Simulation summary

When Co(CH2CHCH2)(CO)2 adsorbed on the Al/Co-terminated CoAl(110) surface is calculated with rev-vdW-DF2, the net Bader charge on the adsorbate is -1.48 e, the work function change on adsorption (one adsorbate per 0.91 nm²) is -0.10 eV and the highest harmonic wavenumber of the adsorbate is 3090 cm-1.
When Ni(PF3)2 adsorbed on the Al/Ni-terminated NiAl(110) surface is calculated with rev-vdW-DF2, the net Bader charge on the adsorbate is -0.48 e, the work function change on adsorption (one adsorbate per 0.94 nm²) is 0.37 eV and the highest harmonic wavenumber of the adsorbate is 847 cm-1.
We ran r²SCAN+rVV10 on tBuCOOH adsorbed on amorphous Al2O3 with 7.2 OH per nm² (associative (non-dissociative) adsorption at 0.90 nm⁻²) (remark: one small patch, and a learned potential made the glass; the surface is metastable, as it has a lower form) and found that its net Bader charge on the adsorbate is -0.05 e and its vacuum level shift on adsorption is -0.62 eV.
We ran rev-vdW-DF2 on COH adsorbed on Si-terminated NbSi2(10-12) and found that its net Bader charge on the adsorbate is -1.54 e, its work function change on adsorption (one adsorbate per 1.53 nm²) is 0.01 eV and its highest harmonic wavenumber of the adsorbate is 3483 cm-1.
When RhO(chd) adsorbed on Rh(211) (chd: 1,3-cyclohexadiene) is calculated with rev-vdW-DF2, the net Bader charge on the adsorbate is -0.38 e, the work function change on adsorption (one adsorbate per 1.07 nm²) is -0.62 eV and the highest harmonic wavenumber of the adsorbate is 3058 cm-1.
We ran rev-vdW-DF2 on Ru(CO)_ads on ruthenium (10-11) and found that its net Bader charge on the adsorbate is -0.40 e, its work function change on adsorption (one adsorbate per 0.93 nm²) is 0.02 eV and its highest harmonic wavenumber of the adsorbate is 1482 cm-1.
We ran r²SCAN+rVV10 on AlEt3 adsorbed on bare α-quartz SiO2(0001), closed by siloxane bridges (associative (non-dissociative) adsorption at 0.70 nm⁻²) and found that its net Bader charge on the adsorbate is 0.03 e and its vacuum level shift on adsorption is 0.21 eV.
We ran rev-vdW-DF2 on CH2NC adsorbed at the Si-terminated (011) face of MnP-structured RhSi, with axes b < a < c and found that its net Bader charge on the adsorbate is -0.79 e, its work function change on adsorption (one adsorbate per 1.58 nm²) is -0.10 eV and its highest harmonic wavenumber of the adsorbate is 3002 cm-1.
When SiH2N(C(CH3)(NCH(CH3)2))(CH(CH3)2) adsorbed on Si-terminated CoSi2(111) is calculated with rev-vdW-DF2, the net Bader charge on the adsorbate is -0.14 e, the work function change on adsorption (one adsorbate per 1.49 nm²) is -1.18 eV and the highest harmonic wavenumber of the adsorbate is 3111 cm-1.
We ran r²SCAN+rVV10 on OH adsorbed on Si(110), with one H on each top Si atom (coverage 0.80 per nm², intact) (remark: a bond of the surface opens) and found that its net Bader charge on the adsorbate is -0.85 e, its vacuum level shift on adsorption is -0.03 eV and its magnitude of the adsorbate's Hirshfeld spin moment is 0.04 μB.
When H adatom on Ir(111) precovered with 11.6 F atoms per nm² (slab cell with a surface area of 1.03 nm²) is calculated with rev-vdW-DF2, the net Bader charge on the adsorbate is 0.03 e, the work function change on adsorption is -0.03 eV and the highest harmonic wavenumber of the adsorbate is 2140 cm-1.
When SiHN(CH3)2 adsorbed on the Ni/Si-terminated NiSi(111) surface is calculated with rev-vdW-DF2, the net Bader charge on the adsorbate is -0.27 e, the work function change on adsorption (one adsorbate per 1.16 nm²) is -0.87 eV and the highest harmonic wavenumber of the adsorbate is 3022 cm-1.
We ran r²SCAN+rVV10 on SiCl4 on hydroxyl-covered β-Ga2O3(010), terminal OH density 5.8 nm⁻², bridging OH density 5.8 nm⁻² (associative (non-dissociative) adsorption at 0.73 nm⁻²) (remark: at best metastable, as a reacted form is lower in r2SCAN+rVV10; a bond of the surface opens) and found that its net Bader charge on the adsorbate is 0.18 e and its vacuum level shift on adsorption is 0.50 eV.
We ran r²SCAN+rVV10 on atomic N adsorbed on W(110), with half a layer of O in threefold hollows (2×1) (adsorbate loading of 0.88 per nm²) (remark: a bond of the surface opens) and found that its net Bader charge on the adsorbate is -1.30 e, its work function change on adsorption is 0.21 eV and its magnitude of the adsorbate's Hirshfeld spin moment is 0.00 μB.
We ran rev-vdW-DF2 on cyclo[C(CHC)CHCHCHCHCH] adsorbed on Mo(111) and found that its net Bader charge on the adsorbate is -1.59 e, its work function change on adsorption (one adsorbate per 1.2 nm²) is -0.43 eV and its highest harmonic wavenumber of the adsorbate is 3084 cm-1.
We ran rev-vdW-DF2 on surface-bound Mo(NH)Cl5 on (001)-oriented, Mo/N-terminated beta-phase Mo2N (remark: some starts fell apart, so it may be short-lived) and found that its net Bader charge on the adsorbate is -1.54 e, its work function change on adsorption (one adsorbate per 1.08 nm²) is 1.67 eV and its highest harmonic wavenumber of the adsorbate is 3333 cm-1.
When CH4(ads) on freestanding ML-MoS2 (associative (non-dissociative) adsorption at 0.72 nm⁻²) is calculated with r²SCAN+rVV10, the net Bader charge on the adsorbate is 0.00 e and the vacuum level shift on adsorption is -0.02 eV.
We ran rev-vdW-DF2 on the CCHCHCHC/TiSi2(021) adsorption system (C49 phase, Si outermost layer, axes ordered a < c < b) and found that its net Bader charge on the adsorbate is -3.67 e, its work function change on adsorption (one adsorbate per 1.36 nm²) is -0.41 eV and its highest harmonic wavenumber of the adsorbate is 3053 cm-1.
We ran r²SCAN+rVV10 on RuCp2 adsorbed on 4H-SiC(0001), with one H on each top Si atom (associative (non-dissociative) adsorption at 1.02 nm⁻²) and found that its net Bader charge on the adsorbate is -0.01 e and its vacuum level shift on adsorption is -0.09 eV.
We ran r²SCAN+rVV10 on SiH4 on the rutile TiO2 (110) surface, bare (associative (non-dissociative) adsorption at 0.87 nm⁻²) (remark: at best metastable, as a reacted form is lower in r2SCAN+rVV10) and found that its net Bader charge on the adsorbate is 0.06 e and its vacuum level shift on adsorption is -0.39 eV.
When adsorbed MoO on Si-terminated Mo3Si(110) is calculated with rev-vdW-DF2, the net Bader charge on the adsorbate is -0.69 e, the work function change on adsorption (one adsorbate per 1.35 nm²) is 0.08 eV and the highest harmonic wavenumber of the adsorbate is 600 cm-1.
We ran r²SCAN+rVV10 on GaMe3 adsorbed on amorphous HfO2 with 6.7 F per nm² (associative (non-dissociative) adsorption at 0.84 nm⁻²) (remark: one small patch, and a learned potential made the glass; the surface is metastable, as it has a lower form) and found that its net Bader charge on the adsorbate is 0.02 e and its vacuum level shift on adsorption is -0.16 eV.
We ran r²SCAN+rVV10 on CH4 adsorbed on freestanding graphene (associative (non-dissociative) adsorption at 0.77 nm⁻²) and found that its net Bader charge on the adsorbate is 0.00 e and its work function change on adsorption is 0.00 eV.
We ran r²SCAN+rVV10 on HCl adsorbed on bare TiN(111), ending in Ti (coverage 1.08 per nm², intact) (remark: the slab's magnetism is unchecked; the slab's magnetism is probably much exaggerated; at best metastable, as a reacted form is lower in r2SCAN+rVV10) and found that its net Bader charge on the adsorbate is -0.09 e, its work function change on adsorption is -0.46 eV and its magnitude of the adsorbate's Hirshfeld spin moment is 0.14 μB.